First-principles data

Task: estimate the PBEsol result for TiMo2Ir [F-43m].
Answer: density of states within about 0.2 eV of the Fermi level 0.811 states/eV per atom, mean Fermi velocity 3.339 10⁵ m/s, shear modulus (Hill average) 106.2 GPa, Young's modulus (Hill average) 281.0 GPa, elastic constant C11 412.0 GPa and elastic constant C12 190.8 GPa

Q: What does LDA give for Ti2VGeSi5 [C2]?
A: The density of states within about 0.2 eV of the Fermi level is 0.345 states/eV per atom.

Q: What does HISS give for Zr2Ti2C3 [R-3m]?
A: The density of states within about 0.2 eV of the Fermi level is 0.570 states/eV per atom.

Task: estimate the PBEsol result for MgCu4In [F-43m].
Answer: density of states within about 0.2 eV of the Fermi level 0.447 states/eV per atom